We ran r2SCAN meta-GGA on TaNi3 (space group Pmmn) and found that its density of states within about 0.4 eV of the Fermi level is 0.599 states/eV per atom.
When BaZrAl₄Si₄ (space group P2/m, monoclinic) is calculated with RPBE (remark: doubtful: the k-mesh, or the interpolation on it, may be too coarse), the density of states within about 0.4 eV of the Fermi level is 0.362 states/eV per atom.
We ran GGA-PBE on PtAu (space group P6̄m2, hexagonal) and found that its density of states within about 0.4 eV of the Fermi level is 0.562 states/eV per atom.
We ran rVV10 on a neutral native Mo interstitial in TiMoS₂Se₂ (space group P3m1, trigonal) (supercell of 24 atoms) and found that its density of states within about 0.4 eV of the Fermi level is 0.530 states/eV per atom.
When TiAl2 (space group P21/m) is calculated with GGA-PBE, the density of states within about 0.4 eV of the Fermi level is 0.689 states/eV per atom.
When ordered Sn₀.₅Ge₀.₅C (space group P2₁/m, monoclinic) is calculated with GGA-PBE, the density of states within about 0.4 eV of the Fermi level is 0.072 states/eV per atom and the energy of mixing from GeC and SnC in the R-3m structure is 32.62 meV/atom.
When Fe3Co2Ni (space group P4/mmm) is calculated with LAK, the density of states within about 0.4 eV of the Fermi level is 0.694 states/eV per atom, the spin polarisation near the Fermi level is -63.53 % and the largest spin moment on one atom is 3.088 μB.
When Zn substituting for Ga in A15 Mo3Ga (space group Pm-3n) (1 in 8) is calculated with GGA-PBEsol, the density of states within about 0.4 eV of the Fermi level is 0.434 states/eV per atom.
When a Pt dopant on a Cu site (next to 4 Al and 4 Cu) in beta1-Cu₃Al (1 out of 24) is calculated with GGA-PBE (remark: doubtful: the k-mesh, or the interpolation on it, may be too coarse), the density of states within about 0.4 eV of the Fermi level is 0.263 states/eV per atom.
When a Co dopant on a Ni site in NiRu₃Al₄ (space group Im3̄m, cubic) (1 out of 4) is calculated with DFT-LDA (remark: doubtful), the density of states within about 0.4 eV of the Fermi level is 0.571 states/eV per atom.
When a neutral Zn vacancy in Pt2AgZn (space group Pmmm) (under +1% of biaxial strain in the (100) plane ({100} on the underlying tetragonal axes), 32-atom cell) is calculated with GGA-PBE, the density of states within about 0.4 eV of the Fermi level is 0.447 states/eV per atom.
We ran GGA-PBEsol on a Gd dopant on a La site in LaMnSi₂ (space group Cmcm, orthorhombic) (-1% biaxial strain in the (010) plane, 1/8 doping) and found that its density of states within about 0.4 eV of the Fermi level is 0.510 states/eV per atom, its spin polarisation near the Fermi level is -21.72 %, its net spin moment of the cell is 21.84 μB and its largest spin moment on one atom is 6.969 μB.
When a Hf dopant on a La site in LaB₄C₂ (space group Amm2, orthorhombic) (1 out of 4) is calculated with GGA-PBE, the density of states within about 0.4 eV of the Fermi level is 0.189 states/eV per atom.
We ran rev-vdW-DF2 on a neutral vacant Ta site in TaWS₂Se₂ (space group P3m1, trigonal) (supercell of 24 atoms) and found that its density of states within about 0.4 eV of the Fermi level is 0.259 states/eV per atom.
We ran GGA-PBE on a Cl dopant on a S site (site 3 of 4) in W₂NbS₄Se₂ (space group Cm, monoclinic) (12.5% Cl-doped) and found that its density of states within about 0.4 eV of the Fermi level is 0.185 states/eV per atom.
We ran GGA-PBEsol on a free-standing 2D crystal of HfSnSeSTe₂ and found that its density of states within about 0.4 eV of the Fermi level is 0.249 states/eV per atom and its energy of mixing from HfSnSe2Te2 and HfSnS2Te2 as such sheets is 1.353 meV/atom.